According to r2SCAN+rVV10, the C3Cr2Nb2(001) surface [No. 12] has a surface energy of 2.41 J/m2.

According to DFT (r2SCAN), the CaGaSm(10-13) surface [No. 194] has a surface energy of 0.94 J/m2.

At the DFT (r2SCAN) level, the (123) surface of Ag2BeSnS4 [I-4] (remark: may be polar) shows a surface energy of 0.54 J/m2.

At the r2SCAN+rVV10 level, the Nb4PdRh2Te12(20-1) surface [No. 12] shows a surface energy of 0.20 J/m2.

At the DFT (r2SCAN) level, the Ga4KPt4(100) surface [No. 97] shows a surface energy of 0.54 J/m2.

At the DFT (r2SCAN) level, the Hf2MnSb5Zr8(100) surface [No. 97] shows a surface energy of 1.46 J/m2.

At the DFT (r2SCAN) level, the (113) surface of LaPt2Si2 [P4/nmm] shows a surface energy of 1.37 J/m2.

At the DFT (r2SCAN) level, the C2O12P2Sn4(010) surface [No. 14] shows a surface energy of 0.31 J/m2.

At the DFT (r2SCAN) level, the (100) surface of LaNi4Pt [F-43m] shows a surface energy of 1.38 J/m2.

At the DFT (r2SCAN) level, the ErPr2Si2(101) surface [No. 127] shows a surface energy of 1.32 J/m2.

According to DFT (r2SCAN), the CuKNd2S4(001) surface [No. 63] has a surface energy of 0.51 J/m2.

At the DFT (r2SCAN) level, the (01-18) surface of HfNb3C4 [R-3m] shows a surface energy of 1.65 J/m2.

At the DFT (r2SCAN) level, the (21-31) surface of Sc3AlO6 [R-3] shows a surface energy of 1.50 J/m2.

At the DFT (r2SCAN) level, the Ir3Zr5(11-20) surface [No. 178] shows a surface energy of 2.00 J/m2.

At the r2SCAN+rVV10 level, the InSe3Sn(10-13) surface [No. 162] shows a surface energy of 0.26 J/m2.

According to r2SCAN+D4, the C3Y3Zn(110) surface [No. 123] has a surface energy of 1.17 J/m2.

At the DFT (r2SCAN) level, the AsCaP2(010) surface [No. 2] shows a surface energy of 0.44 J/m2.

At the DFT (r2SCAN) level, the (10-10) surface of Sc2MgO [P63/mmc] shows a surface energy of 1.10 J/m2.

At the DFT (r2SCAN) level, the LaPt2Zn4(210) surface [No. 136] shows a surface energy of 1.25 J/m2.

At the DFT (r2SCAN) level, a (101)-oriented surface of strontium zinc oxide (SrZnO2) [No. 62] shows a surface energy of 0.92 J/m2.

According to DFT (r2SCAN), the Ba4Fe4O11(100) surface [No. 1] (remark: may be polar) has a surface energy of 0.93 J/m2.

At the DFT (r2SCAN) level, the (210) surface of rutile TaO2 [P42/mnm] shows a surface energy of 1.44 J/m2.

At the DFT (r2SCAN) level, the C5N3Ti16(201) surface [No. 8] shows a surface energy of 2.23 J/m2.

At the DFT (r2SCAN) level, the Dy3Ru4U2(20-1) surface [No. 12] shows a surface energy of 1.33 J/m2.

At the DFT (r2SCAN) level, the N3Sc2Ti2(101) surface [No. 12] shows a surface energy of 1.44 J/m2.

According to DFT (r2SCAN), the tetragonal triiron boride(112) surface [No. 82] has a surface energy of 2.57 J/m2.

At the DFT (PBEsol) level, the B2Ta3(211) surface [No. 127] shows a surface energy of 3.57 J/m2.

At the DFT (r2SCAN) level, the Ba3FeNb2O9(11-22) surface [No. 164] (remark: may be polar) shows a surface energy of 1.17 J/m2.

According to r2SCAN+rVV10, the (1-10) surface of Sr3La(CN2)2F5 [P1] has a surface energy of 0.62 J/m2.

At the DFT (r2SCAN) level, a (100)-oriented surface of cobalt distannide (CoSn2) [No. 140] shows a surface energy of 0.83 J/m2.

At the r2SCAN+rVV10 level, the Cd7Cu16FeS16Sn8Te16(113) surface [No. 42] (remark: may be polar) shows a surface energy of 0.49 J/m2.

According to DFT (PBEsol), the Bi3Sr4(110) surface [No. 220] has a surface energy of 0.61 J/m2.